Simulation summary

With PET-OMat-S (machine-learned potential), we obtain for GePb3C3Sn (Amm2, #38) a volume per atom of 22 Å³/atom. Calculations on As5AlN3P3 (P3m1, #156) with HSE06 yield a volume per atom of 21 Å³/atom. With r2SCAN, we obtain for cesium cadmium thallium chloride (CsCdTlCl6) (P312, #149) (+1.5% equibiaxial strain in (0001)) a volume per atom of 35 Å³/atom. With PBEsol, we obtain for AgPbF6 (P-1) (remark: doubtful) a volume per atom of 17 Å³/atom.